{"compound": "CpH adsorbed on Co/Si-terminated CoSi(100)", "method": "rev-vdW-DF2", "remark": "this method missed its lab check", "adsorption energy (negative if bound) [eV]": -1.57, "formation energy (against CH4(g) and H2(g)) [eV]": 4.43}
{"compound": "bare Rh(111)", "system": "ordered monolayer of the phosphonic acid C12H27O3P (R-PO(OH)2 → RPO3H* + ½ H2, R = dodecyl), 4.6 molecules per nm², 2 per cell", "method": "r2SCAN+rVV10 on rev-vdW-DF2 geometries", "remark": "not checked against measurements", "reaction energy per molecule (from the uncoated surface and the gas, negative if favourable) [eV]": -2.65, "work function of the uncoated surface [eV]": 5.25}
{"compound": "c-indium sesquioxide", "system": "Pt-for-In substitution (Pt(In)), In position of site symmetry S6, defect charge +1", "method": "r2SCAN", "on-site force constant of Pt (softest direction) [eV/Å²]": 32.4, "on-site force constant of Pt (intermediate direction) [eV/Å²]": 42.6, "on-site force constant of Pt (stiffest direction) [eV/Å²]": 42.6}
{"compound": "diamond cubic elemental silicon", "system": "complex formed by a H interstitial and Pd at a substitutional site (H(i)–Pd(Si)), charge +1, Cs symmetry, atom: the defect's H, with 1 Si and 1 Pd as neighbours", "method": "r2SCAN", "on-site force constant (stiffest axis, with all other atoms held) [eV/Å²]": 8.84, "on-site force constant (middle axis, with all other atoms held) [eV/Å²]": 6.50, "on-site force constant (softest axis, with all other atoms held) [eV/Å²]": 0.50, "harmonic zero-point energy with H less that with D [meV]": 58}
{"compound": "OH-terminated amorphous Ta2O5 (4.7 OH nm⁻²)", "system": "H2 adsorbed on a full inhibitor layer of acetic acid (bound by AcOH + OH* → C2H3O2* + H2O; 3.9 per nm²), 1.27 nm² supercell, gas pressure 10 Pa", "method": "transition-state theory on HSE06-D3(BJ)//r2SCAN+rVV10", "remark": "r2SCAN+rVV10 missed its lab check on layers' densities and losses; one patch of a glass that a learned potential made; the reference surface relaxed to a lower form; the slab has a lower form", "log10 of the equilibrium fractional coverage by the intact molecule, ignoring reactions (250 °C)": -7.5}
{"compound": "hydroxyl-terminated α-Al2O3(0001) at a bridging OH coverage of 15.3 nm⁻²", "system": "Cl atom (in Cl3MoO; bonded to Mo; accepting an H bond from O; one of 3 alike) of the adsorbed product of the step O-H* + MoOCl4 → O-MoOCl3* + HCl, adsorbed at a surface density of 0.73 × 10¹⁴ per cm²", "method": "PBEsol ΔSCF on r2SCAN+rVV10 geometries", "remark": "not checked against measurements; the product may have lower forms", "core-level Cl 2p3/2 binding-energy shift (relative to Cl bonded to Mo in gaseous MoOCl4) [eV]": -3.68}
{"compound": "β-trisilicon tetranitride", "space_group": "P63/m, #176", "system": "complex formed by a Hf-for-Si substitution and a B-for-Si substitution (Hf(Si)–B(Si)), charge -1, C1 but nearly Cs symmetry, local vibrational mode: the highest of 3, in a phonon gap", "method": "RPBE at r2SCAN's lattice", "remark": "its lab check passed, but had no case like this", "harmonic wavenumber [cm-1]": 835}
{"compound": "aqueous SiH3-Cl + HF reaction (Si-Cl cleavage)", "system": "with 3 extra explicit water molecules and 1 M etchant, via an associative route", "method": "DLPNO-CCSD(T)/CBS//B3LYP-D4 plus ωB97M-V/SMD solvation", "remark": "this method missed its lab check; the change with temperature is unreliable; rough, as its top isn't a saddle", "log10 of the Eyring rate per bond in s⁻¹ (80 °C, 1 mol/L of etchant)": 5.6}
{"compound": "amorphous ternary oxide containing gallium and zinc in a mole ratio of 5 to 1", "system": "Ga atom (bonded to 4 O at 1.82 to 1.91 Å), pristine structure from quench run 2", "method": "r2SCAN with semicore states", "remark": "such values missed their lab check; a learned potential made the glass", "quadrupole coupling C_Q of ⁷¹Ga [MHz]": -20.2}
{"compound": "wurtzite aluminium nitride", "system": "N antisite on the Al site (N(Al)), charge +1, spin 1/2, about Cs symmetry, nucleus: N with 3 N at 1.44 to 1.45 Å, part of the defect and with the most spin", "method": "r2SCAN on HSE06 geometries", "quadrupole coupling eQVzz/h of ¹⁴N [MHz]": -5.05, "net spin on the atom (in its Voronoi cell) [electrons]": 0.515}
{"compound": "free pair of neutral helium and calcium atoms", "system": "most stable electronic state found, E = 0 for the dissociated atoms", "method": "scalar-relativistic CCSD(T)", "remark": "not checked against measurements", "interaction energy (2 Å apart) [eV]": 0.808, "interaction energy (2.2 Å apart) [eV]": 0.571, "interaction energy (2.4 Å apart) [eV]": 0.422, "interaction energy (2.6 Å apart) [eV]": 0.312, "interaction energy (2.8 Å apart) [eV]": 0.227, "interaction energy (3 Å apart) [eV]": 0.162}
{"compound": "adsorbate-free GaN(11-20)", "system": "reaction Sc (adatom) + Ga (top layer) → Sc (top layer) + Ga (adatom) (an adatom's exchange into the top layer), surface cell area 1.14 nm²", "method": "HSE06-D3(BJ)//r2SCAN+rVV10", "remark": "not checked against measurements", "reaction energy [eV]": -1.93, "reaction energy (to the product, at the best site found) [eV]": -2.09}
{"compound": "freestanding (-111)-oriented monoclinic ZrO2 (P21/c) thin film with a thickness of 6 cation layers", "system": "bare, doped with 1 Al for Zr and 1 interstitial H per 44 Å² cell, dopants in the second cation layer", "method": "r2SCAN on r2SCAN+rVV10 geometries", "remark": "not checked against measurements", "solution energy (taking up corundum and H2O and giving off monoclinic ZrO2) [eV per Al]": 0.885, "change on doping in the vacuum-level step (face near the dopants minus far face) [eV]": 0.16}
{"compound": "surface step MoOCl4* + Si* → MoOCl3* + SiCl* on the (110) face of molybdenum", "method": "optB88-vdW//rev-vdW-DF2", "remark": "this method puts whole depositions too far uphill", "reaction energy (each species adsorbed separately) [eV]": -0.22}
{"compound": "OH-terminated amorphous HfO2 (6.7 OH nm⁻²)", "system": "reaction Hf(NMe2)4 → HfC8H24N4(H)* (in which the surface's O-H bond parts, with what it took from the surface in brackets; Hf(NMe2)4 = tetrakis(dimethylamido)hafnium) at a full inhibitor layer of trimethoxy(phenyl)silane (bound by SiPh(OMe)3 + H* → SiC8H11O2* + CH4O; 2.5 per nm²), 1.19 nm² surface unit cell", "method": "optB88-vdW//r2SCAN+rVV10", "remark": "not checked against measurements; a surface atom is drawn up, over an unknown barrier; an unconfirmed saddle; one patch of a glass that a learned potential made", "transition-state energy (relative to the separated reactants) [eV]": 0.57, "activation barrier (from the adsorbed state) [eV]": 1.67, "shift of the transition-state energy by the inhibitor (inhibited less uninhibited surface, each at its best site) [eV]": 2.85}
{"compound": "gas-phase reaction Hf(SiH3)(NMe2)3 → Hf(NMe2)3 + SiH3", "method": "a collision-limit estimate on PBE0-D3(BJ)", "remark": "not checked against measurements", "log10 of an upper bound on the high-pressure rate constant in s⁻¹ (200 °C)": -13.9, "log10 of an upper bound on the high-pressure rate constant in s⁻¹ (300 °C)": -8.2, "log10 of an upper bound on the high-pressure rate constant in s⁻¹ (400 °C)": -4.3}
{"compound": "amorphous SiO2 surface with 4.1 OH groups per nm²", "system": "band of the symmetric C-H stretch of CH3 bonded to Si (3 modes per cell) at the reacting site after the step O-H* + SiMe3(OEt) → O-SiMe3* + EtOH, 1.5 nm² supercell", "method": "rev-vdW-DF2", "remark": "not checked against measurements; one small patch, and a learned potential made the glass; the product may have lower forms", "infrared intensity (per cell, field normal to the surface) [km/mol]": 2.9}
{"compound": "amorphous ternary oxide containing indium and gallium in a mole ratio of 1 to 2", "system": "Ga atom (bonded to 5 O at 1.89 to 2.06 Å), pristine structure from quench run 1", "method": "r2SCAN", "remark": "such values missed their lab check; a learned potential made the glass", "quadrupole coupling C_Q of ⁷¹Ga [MHz]": -20.5, "field-gradient asymmetry η": 0.14}
{"compound": "gaseous CF3OCF=CF2", "system": "name: perfluoro(methyl vinyl ether)", "method": "PBE0-D3(BJ)//ωB97X-D3(BJ)", "vertical ionization energy [eV]": 10.39, "adiabatic ionization energy [eV]": 9.31}
{"compound": "amorphous multicomponent oxide with In, Ga and Zn cations in a mole ratio of 1:1:4", "system": "In atom (neighbours O at 2.08, 2.13, 2.14, 2.16 and 2.62 Å; nearest metal Zn at 3.02 Å; 2.49 Å from the defect) at interstitial H (charge +1; as a hydroxyl; nearest metals Zn at 2.3 Å, Zn at 2.4 Å, Zn at 2.4 Å, In at 2.5 Å and Zn at 2.6 Å)", "method": "HSE06 on r2SCAN geometries", "remark": "such values missed their lab check, which had only other elements; a learned potential made the glass; includes a lasting rearrangement of the glass", "quadrupole coupling C_Q of ¹¹⁵In [MHz]": -228, "field-gradient asymmetry η": 0.73}
{"compound": "aqueous ligand substitution [SiO(OH)3]⁻ + C4H6O6 → [Si(C4H4O6)(OH)3]⁻ + H2O", "system": "ligand, in any protonation state: L-tartrate", "method": "PBE0-D3(BJ)/SMD//B3LYP-D4 with 12 explicit outer waters", "remark": "not checked against measurements, and ωB97M-V/SMD's mean absolute error on binding constants is 1.8 log units", "log10 of the equilibrium constant at 25 °C": 3.8}
{"compound": "the gas-phase dissociative electron attachment e⁻ + MnMe(CO) → Mn(CO) + CH3⁻", "method": "CCSD(T)//ωB97X-D3(BJ)", "remark": "not checked against measurements; spin-contaminated; a structure keeps a stray imaginary mode; a ligand is only loosely held, with no true bond", "thermochemical threshold energy at 0 K [eV]": 1.80}
{"compound": "α-germanium monotelluride", "system": "Ru interstitial (Ru(i))", "method": "DD-RSH-CAM", "distance from the Ru atom to its nearest neighbour, Ge (charge 0) [Å]": 2.54, "distance from the Ru atom to its nearest neighbour, Ge (charge -1) [Å]": 2.48, "distance from the Ru atom to its nearest neighbour, Ge (charge -2) [Å]": 2.43}
{"compound": "amorphous multicomponent oxide with In, Ga and Zn cations in a mole ratio of 2:1:1", "system": "O atom (neighbours Ga at 1.92 Å (which has 3 O), In at 2.15 Å (5 O), In at 2.23 Å (6 O), In at 2.39 Å (6 O); 3.2 Å from the defect) at an O vacancy (charge 0; the missing O was bonded to 1 In, 1 Ga and 1 Zn; nearest metals Ga at 1.5 Å, In at 1.9 Å, Zn at 2.5 Å, Ga at 3.4 Å and Zn at 3.5 Å)", "method": "LAK on r2SCAN geometries", "remark": "such values missed their lab check; a learned potential made the glass", "quadrupole coupling C_Q of ¹⁷O [MHz]": 1.63, "field-gradient asymmetry η": 0.46}
{"compound": "gaseous Mo(CF3)F5", "system": "name: pentafluoro(trifluoromethyl)molybdenum", "method": "binary-encounter-Bethe (BEB) theory on Hartree-Fock orbitals with an ωB97M-V threshold", "remark": "not checked against measurements; Hartree-Fock's electronic state may differ from DFT's", "electron-impact ionization rate coefficient (Maxwellian electrons, kT = 2 eV) [m³/s]": 2.2e-17, "electron-impact ionization rate coefficient (Maxwellian electrons, kT = 3 eV) [m³/s]": 3.1e-16, "electron-impact ionization rate coefficient (Maxwellian electrons, kT = 5 eV) [m³/s]": 3.8e-15, "electron-impact ionization rate coefficient (Maxwellian electrons, kT = 10 eV) [m³/s]": 3.7e-14}
{"compound": "free pair of neutral rubidium and tellurium atoms", "system": "lowest-lying state found, central collision (b = 0), energy in the centre-of-mass frame", "method": "scalar-relativistic LDA", "remark": "not checked against measurements", "distance of closest approach (at 1 eV) [Å]": 2.211, "distance of closest approach (at 3 eV) [Å]": 2.084, "distance of closest approach (at 10 eV) [Å]": 1.839, "distance of closest approach (at 30 eV) [Å]": 1.552, "distance of closest approach (at 100 eV) [Å]": 1.230, "distance of closest approach (at 300 eV) [Å]": 0.947}
{"compound": "amorphous Si2N2O with 1.7 NH2, 3.4 OH and 3.4 NH per nm²", "system": "GeH4 adsorbed, 1.18 nm² cell", "method": "r2SCAN+rVV10", "remark": "one patch of a glass that a learned potential made; the slab has a lower form", "shortest distance from the molecule's Ge to the surface's O [Å]": 3.44, "net Bader charge of the adsorbed molecule [e]": 0.02}
{"compound": "free pair of neutral hydrogen and manganese atoms", "system": "most stable electronic state found, E = 0 for the dissociated atoms", "method": "scalar-relativistic Hartree-Fock", "remark": "not checked against measurements", "interaction energy (0.6 Å apart) [eV]": 37.61, "interaction energy (0.7 Å apart) [eV]": 22.89, "interaction energy (0.8 Å apart) [eV]": 14.54, "interaction energy (0.9 Å apart) [eV]": 9.413, "interaction energy (1 Å apart) [eV]": 5.999, "interaction energy (1.1 Å apart) [eV]": 3.569}
{"compound": "NH3-facilitated reaction of water with Si(SiH3)F2-SiH3 (a silicon cluster model) that breaks the Si–Si bond in aqueous solution", "system": "with 3 extra explicit water molecules and 1 M etchant, via an associative route", "method": "DLPNO-CCSD(T)/CBS//B3LYP-D4 plus ωB97M-V/SMD solvation", "remark": "this method missed its lab check", "Gibbs energy of the reactant complex relative to the separated reactants (25 °C) [kJ/mol]": 25.9, "Gibbs energy of the first transition state relative to the separated reactants (Si-O forms and 2 H transfers, 25 °C) [kJ/mol]": 47.6, "Gibbs energy of the intermediate relative to the separated reactants (adduct, 25 °C) [kJ/mol]": -7.1, "Gibbs energy of the second transition state relative to the separated reactants (Si-Si breaks and H transfer, 25 °C) [kJ/mol]": 39.0, "Gibbs energy of the product complex relative to the separated reactants (25 °C) [kJ/mol]": -120.5}
{"compound": "interstitial H in amorphous In-Ga-Zn oxide (In:Ga:Zn = 2:1:2)", "system": "Fermi level at the conduction band minimum, against ½H2", "method": "HSE06", "remark": "a learned potential made the glass; not checked against measurements", "standard deviation over samples of the formation energy at the most stable site (charge +1) [eV]": 0.15, "standard deviation over samples of the formation energy at the most stable site (charge -1, counting only the hydride at -1) [eV]": 0.16}
{"compound": "FeSi-type ruthenium monosilicide", "system": "Cu interstitial (Cu(i))", "method": "HSE06", "remark": "a lower state may be missing; a further charge may be stable; this method missed its lab check", "highest stable charge [e]": 1, "lowest stable charge [e]": 0.00}
{"compound": "gas-phase reaction Be(OtBu)2 → Be(OH)(OtBu) + Me2C=CH2", "method": "CCSD(T)//PBE0-D3(BJ)", "remark": "not checked against measurements", "activation enthalpy at 298 K (one step) [kJ/mol]": 263.8}